First-principles data

r²SCAN+rVV10 gives ML WSSe (S side down) supported on PtTe2 a unrelaxed work of separation of 0.282 J/m², a spacing of 3.46 Å, a work function of the contact of 4.39 eV and a change of vacuum level on adding the sheet of -0.602 eV.
r²SCAN+rVV10 with HSE06 band edges gives YAg(100) deposited on FeP2(010), fit 4 (remark: this method failed a lab check: a barrier's change between two metals on one substrate) an electron barrier of 0.361 eV and a hole barrier of 1.25 eV.
r²SCAN+rVV10 gives ZnAl2O4(110)/SiGe(110) a work of separation of 1.65 J/m², a shortest distance across of 1.74 Å and an interface dipole of -0.649 eV.
r²SCAN+rVV10 gives Bi4Se3(0001)/Cu(111), fit 4 a work of separation of 1.20 J/m², a shortest distance across of 2.64 Å and a contact potential of -0.749 eV.
r²SCAN+rVV10 gives Pt(111)/CuPN2(110) a shortest distance across of 2.06 Å and an interface dipole of 0.503 eV.
r²SCAN+rVV10 with HSE06 band edges gives PrH2(111) deposited on tetragonal PbTiO3(100) (remark: this method failed a lab check: a barrier's change between two metals on one substrate; 4f levels left out) an electron barrier of 0.0961 eV and a hole barrier of 2.76 eV.
r²SCAN+rVV10 gives Fm-3m Al(111) on R-3m RbDyS2(10-14) a shortest distance across of 2.36 Å and an interface dipole of 1.27 eV.
r²SCAN+rVV10 with HSE06 band edges predicts that InGaO3(11-20) grown on rhombohedral CuAlO2(01-12) has a valence offset (film less substrate) of -2.14 eV and a conduction offset (film less substrate) of -2.34 eV.